Simulation summary

r²SCAN gives MnSc3S6 (space group R3) a resistivity times mean free path along worst axis of 70.0 ×10⁻¹⁶ Ω m² and a spin polarisation of current of 100 %. r2SCAN+rVV10 gives VS₄I (space group P1̄, triclinic) a volume of 24.9 Å³ per atom. r2SCAN+rVV10 gives SnTeSe₄ (space group C2/m, monoclinic) a hole mass (along b) of 0.32 m_e, a hole mass (at 8° from the normal to the bc plane) of 0.76 m_e and a hole mass (at 8° from c) of 0.84 m_e. r2SCAN+rVV10 gives Cs₂CaSnCl₆ (space group Fm3̄m, cubic) a mean Bader charge (Cs) of 0.89 e, a mean Bader charge (Ca) of 1.57 e, a mean Bader charge (Sn) of 1.37 e and a mean Bader charge (Cl) of -0.79 e. r2SCAN+rVV10 predicts that Rb₂TlI₃ (space group C2/m, monoclinic) has a band centre from the valence band top (filled shells, I 5p) of -0.95 eV. r²SCAN predicts that La2Cu2Al3 (space group C2/m) has an interband ε2 (0.5 eV) of 76, an interband ε2 (0.75 eV) of 44, an interband ε2 (1 eV) of 34, an interband ε2 (1.25 eV) of 30, an interband ε2 (1.5 eV) of 25 and an interband ε2 (2 eV) of 24. r²SCAN predicts that LiBa₂OsO₆ (space group Fm3̄m, cubic) has a colour CIELAB (L*) of 58, a colour CIELAB (a*) of 0.00, a colour CIELAB (b*) of -7 and a colour CIELAB (C*) of 7. r²SCAN predicts that CoPTe (space group Pmn2₁, orthorhombic) has an electrons per atom (filled shells, Co 3d) of 7.9, a band centre from the Fermi level (filled shells, Co 3d) of -2.42 eV, an electrons per atom (filled shells, P 3p) of 3.6, a band centre from the Fermi level (filled shells, P 3p) of -4.05 eV, an electrons per atom (filled shells, Te 5s) of 1.8 and a band centre from the Fermi level (filled shells, Te 5s) of -12.51 eV. r²SCAN predicts that Nb₂Mn₅AlB₂ (space group P4/mbm, tetragonal) has a resistivity times mean free path along worst axis of 41.3 ×10⁻¹⁶ Ω m² and a spin polarisation of current of 40 %. r²SCAN predicts that AgBiW₂O₈ (space group I4̄, tetragonal) has an elastic constant (C11) of 140 GPa, an elastic constant (C12) of 80.9 GPa, an elastic constant (C13) of 63.6 GPa, an elastic constant (C33) of 122 GPa, an elastic constant (C44) of 22.3 GPa and an elastic constant (C66) of 38.4 GPa. r²SCAN gives GdNiGeSi (space group Cmcm) a field gradient Vzz (Gd) of 6.17 ×10²¹ V/m², a field gradient's asymmetry (Gd) of 0.66, a quadrupole coupling size (Gd) of 190 MHz, a highest NQR line (Gd) of 101 MHz, a field gradient Vzz (Ni) of -0.67 ×10²¹ V/m² and a field gradient's asymmetry (Ni) of 0.07. r2SCAN+U gives Fr₂Fe₃F₈ (space group C2/m, monoclinic) a computed least direct gap of 2.63 eV and a computed band gap with spin-orbit coupling of 2.40 eV. r²SCAN predicts that Mg₂Co₃Sn (space group R3̄m, rhombohedral) has a states at the Fermi level of 0.35 per eV per atom. r2SCAN+rVV10 predicts that KBaHI₂ (space group P4/nmm, tetragonal) has a distance to the next valence band of 0.54 eV. r2SCAN+rVV10 gives Na₂TlNpCl₆ (space group R3, rhombohedral) a volume of 28.3 Å³ per atom. r²SCAN gives Zr₄Ag₃ (space group I4/mmm, tetragonal) a volume of 20.6 Å³ per atom. r2SCAN+rVV10 predicts that defect chalcopyrite CdAl₂Te₄ has a hole mass (in the ab plane) of 0.85 m_e and a hole mass (along c) of 0.75 m_e. r²SCAN predicts that K₃NaH₄ (space group Cmmm, orthorhombic) has an electron density of states mass of 0.66 m_e, an effective density of conduction states at 300 K of 1.3e+19 per cm³, a distance to the next conduction band of 0.61 eV, a hole mass of 3.1 m_e, a hole density of states mass of 5.0 m_e and an effective density of valence states at 300 K of 2.8e+20 per cm³. r²SCAN gives La₂Mg₄CoRh (space group Amm2, orthorhombic) a formation energy of -0.24 eV per atom. r²SCAN predicts that Fe₃Co₃Si₂ (space group R3m, rhombohedral) has a mean Bader basin volume (Fe) of 10.1 Å³, a mean Bader basin volume (Co) of 11.0 Å³ and a mean Bader basin volume (Si) of 11.7 Å³. r²SCAN gives SrYbSi₄N₇ (space group P6₃mc, hexagonal) a site moments (Yb) of 0.92 μB. r²SCAN predicts that Hf₂Pd₂Cu₂InAl (space group P4̄m2, tetragonal) has a wavelength (dip in reflectance) of 460 nm and a reflectance (dip in reflectance) of 34 %. r2SCAN shifted to the HSE06 gap predicts that Ca₃(AsO₄)₂ (space group R3̄m, rhombohedral) has a refractive index at 589 nm (across c) of 1.79 and a refractive index at 589 nm (along c) of 1.81. r²SCAN predicts that Sc₂Zn₂Ga (space group P4/mbm, tetragonal) has a quadrupole coupling size (Zn) of 15.3 MHz, a highest NQR line (Zn) of 4.45 MHz, a field gradient Vzz (Ga) of 0.68 ×10²¹ V/m², a field gradient's asymmetry (Ga) of 0.00, a quadrupole coupling size (Ga) of 2.80 MHz and a highest NQR line (Ga) of 1.40 MHz. r²SCAN predicts that Pd₂CuBi (space group Fm3̄m, cubic) has an interband ε2 (0.5 eV) of 44, an interband ε2 (0.75 eV) of 33, an interband ε2 (1 eV) of 20, an interband ε2 (1.25 eV) of 16, an interband ε2 (1.5 eV) of 11 and an interband ε2 (2 eV) of 10. r2SCAN+rVV10 gives La₆As₃TeSe₂ (space group C2/m, monoclinic) (remark: metallic, and in good metals electrons carry most of the heat) a bulk over shear modulus of 1.78, a longitudinal sound speed of 4.44 km/s, a transverse sound speed of 2.52 km/s, a mean sound speed of 2.80 km/s, a Debye temperature of 269 K and a minimum lattice thermal conductivity of 0.55 W/(m K). r²SCAN gives Sr₂Pd₆SiB (space group R3̄m, rhombohedral) a unscreened plasma energy of free electrons of 3.33 eV, a least unscreened plasma energy over polarisations of 3.15 eV, a lowest plasmon of 11.32 eV, a sunlight absorbed by an opaque piece of 44 %, a daylight through a 10 nm film of 29 % and a width of hyperbolic range of 0.00 eV. r²SCAN gives Ba₂Pd₆AlB (space group R3̄m, rhombohedral) a formation energy of -0.59 eV per atom. r2SCAN+rVV10 predicts that KZnPuSe₃ (space group Cmcm, orthorhombic) has a nearest neighbours (Zn–Se) of 2.42 Å, a nearest neighbours (Pu–Se) of 2.91 Å and a nearest neighbours (K–Se) of 3.31 Å. r2SCAN+rVV10 gives (ClO₂)RhF₅ (space group P2₁/c, monoclinic) a mean Bader charge (Rh) of 2.04 e, a mean Bader charge (Cl) of 2.42 e, a mean Bader charge (O) of -0.86 e and a mean Bader charge (F) of -0.55 e. r²SCAN gives ScPt₂Zn (space group Pmmn, orthorhombic) a states at the Fermi level per eV per atom of its element (Sc 3d) of 0.56, a states at the Fermi level per eV per atom of its element (Pt 5d) of 0.15 and a states at the Fermi level per eV per atom of its element (Zn 3d) of 0.007. r²SCAN gives BaRuGaP (space group P4/nmm, tetragonal) a formation energy of -0.77 eV per atom.